Computed values

With DFT-PBEsol, we obtain for Al2AsInP2 in P3m1, No. 156 a theoretical widest gap near the Fermi level of 0.687 eV and a theoretical gap between filled and empty levels of 0.687 eV.